Computed values

Formula & Symmetry & Case & Functional & Remark & Electron affinity χ [eV] \\
\hline
double perovskite CaHe$_{2}$ZrF$_{6}$ (1 1 0) surface & - & 6.0 Å thick & r2SCAN & - & 2.04 \\
rhombohedral Tl$_{3}$AsSe$_{3}$ (11-20) surface & R3m & 4.9 Å thick & r2SCAN & - & 2.57 \\
monoclinic MgMnF$_{4}$ (0 0 1) surface & C2/c & 7.3 Å thick & r2SCAN & - & 2.85 \\
monoclinic MgCd$_{4}$Se$_{5}$ (0 1 0) surface & Cm & 8.6 Å thick & HSE06 & - & 3.92 \\
monoclinic KSnFBr$_{2}$ & P2$_{1}$/m & isolated sheet, 2 ML & HSE12s & - & 2.68 \\
orthorhombic Mg$_{2}$CdS$_{3}$ (0 1 0) surface & Fdd2 & 6.0 Å thick & PBEsol & - & 3.51 \\
monoclinic In$_{2}$Ga$_{4}$Te$_{3}$S$_{3}$ & Cm & isolated sheet, 1-layer-thick film & r2SCAN+D3(BJ) & doubtful & 4.01 \\
HfTeSe4 & P2/m & sheet, 1 layer & vdW-DF2 & - & 4.89 \\
Mg2SeI2 & R-3m & sheet, 3 layers & r2SCAN+rVV10 & - & 3.25 \\
rhombohedral CdCN$_{2}$ (11-20) surface & R-3m & 8.8 Å thick & sX-LDA & - & 2.80 \\
trigonal MgCd$_{2}$HgTe$_{4}$ (11-20) surface & P3m1 & 11.5 Å thick & r2SCAN & - & 3.92 \\
monoclinic CdC$_{4}$N$_{2}$H$_{4}$Cl$_{2}$ (1 0 0) surface & C2/m & 17.3 Å thick & r2SCAN+SOC & - & 4.01 \\